Calculated properties

SrMgIrO₆ (space group P312), neutral Vac_O, supercell size: 27 atoms by HSE06 (remark: doubtful: the run may have ended in a false, metastable or unconverged electronic or spin state) -> DOS within ~0.4 eV of E_F 0.293 states/eV per atom
InAl₃BAs₅(11-20) slab (space group R3m), t_film = 7.9 Å by r²SCAN -> conduction band minimum below the vacuum level 4.1 eV